Calculated properties

[r2SCAN molecular dynamics] slab of Si₀.₅Ge₀.₅(100)-(2×1) with each dimer atom capped by a single H and HCl subsequently added at an areal density of 0.8 nm⁻², recoil ejection of SiH2 from the surface, 6.202 eV center-of-mass recoil of SiH₂ along the outward normal, with its Si atom 1.84 Å below the highest atom and 2 Si-Si bonds to the substrate, cell area 1.22 nm², T = 0 K, one trajectory: magnetic moment within the SiH2's atomic spheres (at 8.61 fs) = 0.00 μB, magnetic moment within the SiH2's atomic spheres (at 18.56 fs) = 0.00 μB, magnetic moment within the SiH2's atomic spheres (at 29.89 fs) = 0.00 μB, magnetic moment within the SiH2's atomic spheres (at 48.21 fs) = 0.00 μB, magnetic moment within the SiH2's atomic spheres (at 79.01 fs) = 0.02 μB, magnetic moment within the SiH2's atomic spheres (at 114.21 fs) = 0.00 μB